Calculated properties

r2SCAN on HSE06 geometries gives Hf-site Ca adjacent to the Cu interstitial in monoclinic HfO2 [P21/c, No. 14] (charge +2, spin 1/2, about C1 symmetry, nucleus: Cu with 4 O at 1.80 to 1.83 Å, 1 Ca at 2.56 Å and 1 Hf at 2.60 Å, part of the defect, 3.86 Å from the atom with the most spin) (remark: transition-metal guests' couplings missed their lab check) a copper-63 isotropic hyperfine parameter of -3.25 MHz and a ⁶³Cu anisotropic hyperfine constant b (A∥ = a + 2b) of -0.51 MHz.